Calculated properties

mercury rhodium fluoride Hg₂RhF₈ [P1̄, no. 2]
functional: r2SCAN
mean atomic volume: 13.9 Å³ per atom

sodium lithium cobalt fluoride NaLi₂CoF₆ [P1, no. 1]
functional: r2SCAN+U shifted to the HSE06 gap
photon energy at which the direct absorption coefficient reaches 1 μm⁻¹: 4.35 eV
calculated absorption threshold measured from the band-gap energy: 0.04 eV
photon energy at which the direct absorption coefficient reaches 10 μm⁻¹: 5.24 eV
direct-transition absorption coefficient α(589 nm): 0.00 per μm
ideal solar cell efficiency for a 0.5 μm thick absorber with direct absorption only: 0.0 %

Tl₂FeP₂O₆ [C2/m, no. 12]
functional: r2SCAN+U
electron effective mass m_e* at 3° from a: 2.1 m₀
electron effective mass along b: 3.8 m₀
effective electron mass at 3° to the ab-plane normal: 5.8 m₀

CaYAgS3 [C2/m]
functional: r2SCAN
V_zz(Ag): -6.99 ×10²¹ V/m²
asymmetry parameter η of the Ag EFG tensor: 0.04
V_zz(Ca): 1.08 ×10²¹ V/m²
asymmetry parameter η of the Ca EFG tensor: 0.45
Ca quadrupolar coupling magnitude: 1.06 MHz
highest-frequency Ca NQR line: 0.223 MHz

YHfPt intermetallic [Pnma, no. 62]
functional: r2SCAN
mean interband ε″ (800–2500 nm): 26

Fe3Ni6Cu [P21/m]
functional: r2SCAN
mean atomic volume: 11.1 Å³ per atom

copper manganese iron telluride CuMnFeTe₃ [P2₁/m, no. 11]
functional: r2SCAN+rVV10
site-resolved magnetic moment (Mn): 3.90 μB
site-resolved magnetic moment (Fe): -2.98 μB

La₃Ir₇Ga₂ intermetallic [R3̄m, no. 166]
functional: r2SCAN
imaginary dielectric function ε_2 (interband only) at 3 eV: 14
imaginary dielectric function ε_2 (interband only) at 5 eV: 8.7